First-principles data

Cu₂ZnSnS₂Te₂ [Fmm2, No. 42] (2 GPa) was studied in DFT-r2SCAN, where its longest center-to-vertex distance in the Zn coordination polyhedron equals 2.606 Å and its volumetric strain equals -3.016 %.

Within DFT-PBEsol, zinc metavanadate (ZnV₂O₆) [C2, No. 5] (+3.6% [010]/[001] shear strain) (remark: doubtful) is found to have a longest center-to-vertex distance in the Zn coordination polyhedron of 1.957 Å.

Within DFT-HSE06, Cd₄Zn₂Se₂Te₃S [P1, No. 1] (+2% equibiaxial strain in (100)) is found to have a longest center-to-vertex distance in the Zn coordination polyhedron of 2.726 Å and a (100) out-of-plane strain of -1.428 %.

Within r2SCAN+D3(BJ), ZnBiI [Cmcm] (+1.6% uniaxial strain along [001]) is found to have a longest center-to-vertex distance in the Zn coordination polyhedron of 2.695 Å and an average lateral strain of -0.649 %.

Within HSE06+D3, C₂H₆Zn [P2₁/c, No. 14] (0.5 GPa) is found to have a longest center-to-vertex distance in the Zn coordination polyhedron of 1.935 Å and a volumetric strain of -5.455 %.

Within DFT-HSE06, ordered Hg₀.₂₅Zn₀.₇₅S₀.₅Se₀.₅ [Pm, No. 6] (under uniaxial strain of +1% in the [100] direction) is found to have a longest center-to-vertex distance in the Zn coordination polyhedron of 2.511 Å and an average lateral strain of -0.254 %.

Within DFT-r2SCAN, ordered Mg₀.₅Cd₀.₂₅Zn₀.₂₅Se [Cm, No. 8] (+1.6% equibiaxial strain in (001)) is found to have a longest center-to-vertex distance in the Zn coordination polyhedron of 2.536 Å and a (001) out-of-plane strain of -1.789 %.

ordered Mg₀.₂Zn₀.₈Se₀.₆Te₀.₄ [Cm, No. 8] (+2% equibiaxial strain in (001)) was studied in DFT-r2SCAN, where its longest center-to-vertex distance in the Zn coordination polyhedron equals 2.682 Å and its (001) out-of-plane strain equals -1.961 %.

Within DFT-r2SCAN, CZSiS (Cu₂ZnSiS₄) [Pmn2₁, No. 31] (under uniaxial strain of +1.5% in the [001] direction) is found to have a longest center-to-vertex distance in the Zn coordination polyhedron of 2.368 Å and an average lateral strain of -0.362 %.

BeZn₃Se₄ [Pm, No. 6] (+0.8% equibiaxial strain in (010)) was studied in DFT-r2SCAN, where its longest center-to-vertex distance in the Zn coordination polyhedron equals 2.496 Å and its (010) out-of-plane strain equals -0.574 %.

Within DFT-HSE06, ordered ZnS₀.₆Te₀.₄ [C2, No. 5] (under uniaxial strain of -1.5% in the [010] direction) is found to have a longest center-to-vertex distance in the Zn coordination polyhedron of 2.634 Å and an average lateral strain of 0.548 %.

ordered Mg₀.₂Zn₀.₈Se₀.₂Te₀.₈ [Imm2, No. 44] (under uniaxial strain of -1.2% in the [001] direction) was studied in DFT-r2SCAN, where its longest center-to-vertex distance in the Zn coordination polyhedron equals 2.644 Å and its average lateral strain equals 0.440 %.

CaNi₃ZnAl [P2/m, No. 10] (under uniaxial strain of -1.5% in the [100] direction) was studied in DFT-r2SCAN, where its longest center-to-vertex distance in the Zn coordination polyhedron equals 2.597 Å and its average lateral strain equals 0.439 %.

Within DFT-r2SCAN, Zn3TeS2 [I212121] (+2% biaxial strain in the (001) plane) is found to have a longest center-to-vertex distance in the Zn coordination polyhedron of 2.655 Å and a (001) out-of-plane strain of -1.536 %.

Within DFT-r2SCAN, CsZnI₃ [Cmc2₁, No. 36] (3 GPa) is found to have a longest center-to-vertex distance in the Zn coordination polyhedron of 2.618 Å and a volumetric strain of -17.89 %.

BeZnSeTe [Pmm2, No. 25] (under uniaxial strain of +1.5% in the [001] direction) was studied in DFT-r2SCAN, where its longest center-to-vertex distance in the Zn coordination polyhedron equals 2.602 Å and its average lateral strain equals -0.486 %.

Sn₃ZnO₄ [Amm2, No. 38] (-3% equibiaxial strain in (001)) was studied in HSE06+D3, where its longest center-to-vertex distance in the Zn coordination polyhedron equals 2.009 Å and its (001) out-of-plane strain equals 1.059 %.

Within DFT-HSE06, ordered Zn₀.₅Hg₀.₅S [Pmn2₁, No. 31] (+0.75% equibiaxial strain in (001)) is found to have a longest center-to-vertex distance in the Zn coordination polyhedron of 2.428 Å.

Within DFT-r2SCAN, ordered Hg₀.₇₅Zn₀.₂₅Se₀.₂₅Te₀.₇₅ [Pmm2, No. 25] (+0.8% equibiaxial strain in (001)) is found to have a longest center-to-vertex distance in the Zn coordination polyhedron of 2.685 Å and a (001) out-of-plane strain of -1.082 %.

Within DFT-r2SCAN, ordered Cu₂ZnSnSe₃.₅S₀.₅ [P1, No. 1] (3 GPa) is found to have a longest center-to-vertex distance in the Zn coordination polyhedron of 2.452 Å and a volumetric strain of -4.091 %.

Within DFT-r2SCAN, BaSr₂Zn₃O₆ [C2, No. 5] (3 GPa) is found to have a longest center-to-vertex distance in the Zn coordination polyhedron of 2.006 Å and a volumetric strain of -2.997 %.

Within DFT-r2SCAN, MgZn2SeTe2 [Imm2] is found to have a longest center-to-vertex distance in the Zn coordination polyhedron of 2.651 Å.

Within DFT-r2SCAN, BeZn₄Se₃Te₂ [Imm2, No. 44] (under uniaxial strain of -1.5% in the [010] direction) is found to have a longest center-to-vertex distance in the Zn coordination polyhedron of 2.603 Å and an average lateral strain of 0.406 %.

Within DFT-r2SCAN, HfScAu₈Zn₂ [P1̄, No. 2] (1.5 GPa) is found to have a longest center-to-vertex distance in the Zn coordination polyhedron of 3.322 Å and a volumetric strain of -1.065 %.

ordered CuZn₀.₅Cd₀.₅VO₄ [C2/m, No. 12] (+3% equibiaxial strain in (001)) was studied in DFT-r2SCAN, where its longest center-to-vertex distance in the Zn coordination polyhedron equals 2.147 Å and its (001) out-of-plane strain equals -2.548 %.

Within DFT-r2SCAN, ordered Mg₀.₅Zn₀.₅S₀.₅Se₀.₅ [Pmm2, No. 25] (+1% equibiaxial strain in (001)) is found to have a longest center-to-vertex distance in the Zn coordination polyhedron of 2.460 Å and a (001) out-of-plane strain of -1.309 %.

Within DFT-r2SCAN, RhPt₂Zn [Cmmm, No. 65] (-4.5% equibiaxial strain in (001)) is found to have a longest center-to-vertex distance in the Zn coordination polyhedron of 2.906 Å and a (001) out-of-plane strain of 5.976 %.

ordered Zn₀.₄Cd₀.₆S₀.₂Se₀.₈ [Imm2, No. 44] (-0.75% equibiaxial strain in (001)) was studied in DFT-HSE06, where its longest center-to-vertex distance in the Zn coordination polyhedron equals 2.498 Å and its (001) out-of-plane strain equals 0.966 %.

Mg₄ZnCdS₆ [C2/m, No. 12] (15 GPa) was studied in DFT-r2SCAN, where its longest center-to-vertex distance in the Zn coordination polyhedron equals 2.475 Å and its volumetric strain equals -12.80 %.